First-principles data

At the SevenNet-l3i5 (machine-learned potential) level, Mg3CdSn2O8 (Pm) shows an atomic volume of 12 Å3/atom.

At the GGA-PBEsol level, Ba2PdPH (010) (#11) (8.8 Å thick film) shows a VBM depth below vacuum of 2.7 eV.

At the PBEsol+D3 level, RbLiH2Br2Cl2 (#5) shows a bulk elastic modulus of 15 GPa.

According to rev-vdW-DF2, 1T-TiSe2 (#164) (remark: doubtful: the average over energy may be far from the value at the Fermi level itself, and can even change the other way) has a density of states within about 0.4 eV of the Fermi energy of 0.352 states/eV per atom.

At the OFR2 level, a Ba-for-Sr substitution (Ba_Sr) in Sr2Pt3AgSb4 (#21) (substituted fraction x = 1/6) shows a density of states within about 0.4 eV of the Fermi energy of 0.386 states/eV per atom.

At the r²SCAN+D3(BJ) level, a free-standing 2D crystal of HfZrV2S8 (#12) (2 ML) shows a net magnetization of 0.2 Bohr magnetons per atom.

According to r²SCAN-L, PdNi2Al3 (101) (#123) (13.8 Å thick film) has a density of states within about 0.2 eV of the Fermi energy of 0.461 states/eV per atom.

According to MS1, Ca2LaInSeS3 (#6) has an excess enthalpy over a mechanical mixture of P2/m Ca2LaInSe4 and P2/m Ca2LaInS4 of 0.514 meV atom⁻¹.

At the GGA-PBEsol level, AlIn2Sb3 (#44) shows an atomic volume of 26 Å3/atom.

According to r²SCAN+SOC, ordered Sr1.5Ca0.5Zn (110) (#123) (10.9 Å thick film) has a density of states within about 0.2 eV of the Fermi energy of 0.934 states/eV per atom.

According to PBEsol+DMFT, MoFe4 (100) (#87) (9.6 Å thick film) has a largest persistent d-electron local moment in the paramagnet of 2.578 μB and a largest instantaneous d-shell magnetic moment of 2.791 μB.

According to mTASK, NaSr3PbB3N6 (R-3m) has a hole effective mass m_h* harmonically averaged over directions of 0.734 m0.

At the v2-sregTM level, ZrIn3 (I4/mmm) shows a density of states within about 0.4 eV of the Fermi energy of 0.385 states/eV per atom.

According to HISS, a S-for-Br substitution (S_Br) (next to 2 Th) in a sheet of SrThBr6 (substituted fraction x = 1/24) (remark: doubtful) has an electron affinity of 5.4 eV.

According to DFT-LDA, KSrBi (P4/nmm) has an atomic volume of 42 Å3/atom.

At the GGA-PBEsol level, a neutral Sc-on-Co antisite (Sc_Co) in ScRh2CoB (#123) (30-atom host supercell) shows a mean outward displacement of first-shell atoms from the defect site of 0.293 Å and a maximum change in position of a host atom of 0.293 Å.

According to r²SCAN+D3(BJ), a Ga-for-Zn substitution (Ga_Zn) in AgZn4In (#216) (substituted fraction x = 1/16) (remark: doubtful) has a density of states within about 0.4 eV of the Fermi energy of 0.280 states/eV per atom.

At the DFT-LDA level, Hf3Zr2S5Se5 (#8) (remark: doubtful: it includes the strain energy of another functional's geometry) shows an E_form of -1.6 eV per atom.

According to rev-vdW-DF2, a Zn-for-Mg substitution (Zn_Mg) in Ba2MgPtO6 (#225) (substituted fraction x = 1/4) (remark: doubtful: it includes the strain energy of another functional's geometry) has a ΔE_sub of 2.9 eV.

According to TASK, a slab model of the (010) surface of MgOsO4 (~13 Å thick ({110} of the parent tetragonal lattice), outermost O replaced by Se) has a density of states within about 0.2 eV of the Fermi energy of 0.267 states/eV per atom and a spin polarisation near the Fermi level of 51.59 %.

At the GGA-PBEsol level, a Cl-for-O substitution (Cl_O) (next to 2 Ca and 3 Ti) in CaTi2O4 (#63) (substituted fraction x = 1/24) shows a ΔE_sub of 4.6 eV.

According to HSE06 hybrid DFT, PdNiCu (110) (#107) (7.5 Å thick film) (remark: doubtful: it includes the strain energy of another functional's geometry) has a surface energy σ of 1.1 J/m².

According to r2SCAN meta-GGA, Ti3Se (110) (#82) (14.2 Å thick film) has a WF of 3.2 eV.

According to GGA-PBEsol, a Ca-for-Mg substitution (Ca_Mg) in MgCo2P2 (#139) (substituted fraction x = 1/5) has a ΔE_sub of -1.1 eV.

According to DFT-LDA, Sc3FeIn3Ge2 (#189) has a density of states within about 0.2 eV of the Fermi energy of 0.428 states/eV per atom.

According to r2SCAN meta-GGA, a P-for-N substitution (P_N) (site 4 of 5) in Ti6Cr2C3N5 (#1) (substituted fraction x = 1/10) has a ΔE_sub of 3.8 eV.

According to HISS+SOC, the (110) surface of Nb3Rh (Fm-3m) (4.5 Å film) (remark: doubtful: it includes the strain energy of another functional's geometry) has a surface energy σ of 2.4 J/m².

At the GGA-PBEsol level, IrCo2Ga (110) (#216) (8.2 Å thick film) shows a WF of 5.0 eV.

According to vdW-DF-cx, the neutral Li vacancy (V_Li) in ordered Cs1.5Li1.5As (#166) (32-atom supercell, elemental reference states) (remark: doubtful: it includes the strain energy of another functional's geometry) has a defect formation enthalpy ΔH_f of 1.8 eV.

According to PET-OMat-S (machine-learned potential), Sc3Pt2In (#123) has a bulk elastic modulus of 100 GPa.

According to r2SCAN meta-GGA, C substituting for N (site 2 of 4) in InGa3Al2N6 (Pmm2) (1 in 12) (remark: doubtful: the moment doesn't fit the electron count, so bands are partly filled on this k-mesh) has a total spin moment per cell of 0.874 μB and a maximum spin magnetic moment on a single atom of 0.297 μB.

According to GGA-PBEsol, a neutral Ca-on-Co antisite (Ca_Co) in Ca2CoNi3P4 (#115) (40-atom supercell, elemental reference states) has a defect formation enthalpy ΔH_f of 1.4 eV.